Computed values

According to r²SCAN+D3(BJ), Y_Mg× in MgY2N (P63/mmc) (32-atom cell, chemical potentials of the pure elements) has a formation energy of -0.12 eV.
According to r²SCAN+SOC, H_i× in ZrCuGaGe (P4/nmm) (cell size N_atoms = 32) has a density of states within about 0.4 eV of the Fermi level of 0.425 states/eV per atom.
According to HISS, a thin film exposing the (110) face of BeSnSb2 (~11 Å thick, indexed on the ordered crystal's axes) has a calculated band gap of 0.40 eV.
According to r²SCAN, Pt5Ni (Cmmm) (remark: doubtful) has a volume of 14.6 Å³ per atom.
At the LDA level, ordered Mg0.5Zn0.25Hg0.25Se0.5Te0.5 (Amm2) (remark: doubtful: it includes the strain energy of another functional's geometry) shows a formation energy of -0.66 eV per atom.
At the PBEsol level, V_Sn× in La3CoAl3Sn2 (P31m) (cell size N_atoms = 27) shows a density of states within about 0.4 eV of the Fermi level of 0.624 states/eV per atom.
At the rVV10 level, a two-dimensional structure of SbSeO (C2) (1 monolayer) shows a mean electron effective mass of 0.59 electron masses.
According to PET-OMat-S (machine-learned potential), a (100)-oriented surface of RuCo2CuAl4 (I4/mmm) (t_film = 5.9 Å) has a surface energy of 1.92 J/m².
At the r²SCAN level, Sc4As2PS (Imma) shows a density of 4.205 g/cm³, a mean distance to the nearest neighbour of 2.683 Å, a lattice constant a of 7.600 Å, a lattice constant b of 10.74 Å, a lattice constant c of 7.599 Å and a mean distance from As to its 6 nearest neighbours of 2.687 Å.
According to PET-OMat-S (machine-learned potential), Ta8VCrC8 (P4/m) has a transverse speed of sound in a polycrystal of 3.330 km/s and an elastic Debye temperature of 483.3 K.
At the PBEsol level, CoPtCu (I4mm) shows a density of states within about 0.2 eV of the Fermi level of 0.916 states/eV per atom, a mean Fermi velocity of 3.377 10⁵ m/s, a spin polarisation near the Fermi level of -61.30 % and a largest spin moment on one atom of 1.806 μB.
At the HSE06 level, V_Zr× in a sheet of ZrSeTe (36-atom cell, chemical potentials of the pure elements) (remark: doubtful: it includes the strain energy of another functional's geometry) shows a formation energy of 4.98 eV.
According to PBEsol, Zr_V in L12 VRh3 (substituted fraction x = 1/8) has a density of states within about 0.4 eV of the Fermi level of 0.733 states/eV per atom.
According to HSE06, La2Cu3Ga6 (P-62m) has a calculated band gap of 0.00 eV.
According to HSE06, a (010)-oriented surface of GaAl2Sb3 (Cc) (t_film = 13.0 Å) has a calculated smallest direct gap of 1.611 eV.
According to r²SCAN, a (010)-oriented surface of Ni3CuSn3 (Cm) (t_film = 10.1 Å) has a calculated band gap of 0.00 eV.